Simulation summary

When Al on Zr's site next to W on Hf's site in HfZrO4 (Pc) (polar orthorhombic phase, Hf and Zr in alternate (001) planes, charge +2, spin 1/2, about C1 symmetry, nucleus: W with 7 O at 1.83 to 2.20 Å, part of the defect, 3.27 Å from the atom with the most spin) is calculated with PBEsol on HSE06 geometries (remark: transition-metal guests' couplings missed their lab check; the isotropic part lacks core polarization), the dipolar hyperfine constant T(¹⁸³W) (A∥ = A<sub>iso</sub> + 2T) is 0.27 MHz. When a substitutional Sr impurity at the Si site in sinoite (disilicon dinitride oxide) is calculated with DD-RSH-CAM (remark: a further charge may be stable), the q<sub>min</sub> (lowest stable charge state) is -2 e. We ran r2SCAN ΔSCF on r2SCAN+rVV10 geometries on a C atom (bonded to 2 H, O and C; C-O 1.47 Å, C-C 1.51 Å; one of 2 alike) of intact adsorbed Si(OEt)4 on 0.5 ML O(3-fold hollow)/Mo(110)-(2×1) (coverage 0.89 per nm²) (remark: its lab check passed, but had no case like this; at best metastable, as a reacted form is lower) and found that its C 1s binding energy (referenced to the Fermi level, calibrated to one measured line) is 286.44 eV. When P63mc AlN containing 1.3×10²¹ cm⁻³ of O_N substitutional defects (2.78% of N sites) (periodic array of neutral dopants, at the undoped r2SCAN lattice) is calculated with r2SCAN (remark: not checked against measurements), the SOC-induced change in E<sub>F</sub> − E<sub>CBM</sub> (undoped host, rigid-band approximation, same electron concentration) is 0.000 eV.